Computed values

r2SCAN+D3(BJ) gives a 2D form of SSnTe in #156 (4 layers) a cleaving energy of 0.3 J/m^2. vdW-DF-C09 gives gallium arsenide (GaAs) an E_form of -0.3 eV/atom. In the lab, GaAs (F-43m) shows a formation enthalpy of -17 kcal/mol, or -0.369 eV/atom (298 K). r2SCAN meta-GGA predicts that the (110) surface of Cr3Si in Fm-3m (8.0 Å film) (remark: doubtful) has a net spin moment of 0.6 Bohr magnetons per atom. HSE06@PBE gives an Al2AsSb(11-20) slab in #156 (8.4 Å film) an electron affinity χ of 3.6 eV. PBE+D3(BJ) predicts that a 2D form of Ga2Sb4Se6Te3 in #8 (1 layer) has a cleaving energy of 0.4 J/m^2. DFT (PBE) gives HfN4Si2 in #6 a density ρ of 5.475 g/cm^3, a ⟨d_NN⟩ of 1.787 angstrom, a unit cell dimension a of 7.951 angstrom, a unit-cell parameter b of 3.086 angstrom, a unit cell dimension c of 7.990 angstrom and an interaxial angle β in the conventional cell of 115.9 degrees. PET-OMAD-S+D3(BJ) (machine-learned potential) predicts that BiSbTe3 in R3m has a mean atomic volume of 31 Å³/atom. PBE+D3 gives a sheet of rhombohedral Sb2Se3 in R-3m (1 layer) an electron affinity χ of 4.9 eV. Experimentally, Sb2Se3 (Pnma) has an electron affinity of 4.15 eV.